β-Ga2O3 (C2/m) with Ce on 1.67% of the Ga sites (6.3×10²⁰ cm⁻³), periodic array of neutral dopants, site beside 6 O, at the undoped r2SCAN lattice, no spin-orbit coupling | LAK on r²SCAN geometries (remark: not checked against measurements; dopant states pin the Fermi level, so the carrier count is an estimate) | mean energy of the minority-spin Ce f level in the conduction band (above the valence band edge): 5.97 eV | bottom of the minority-spin Ce f level in the conduction band (above the valence band edge): 5.71 eV | top of the minority-spin Ce f level in the conduction band (above the valence band edge): 6.44 eV | filling of the minority-spin Ce f level in the conduction band: 0.0 % | share on Ce of the minority-spin Ce f level in the conduction band: 78 %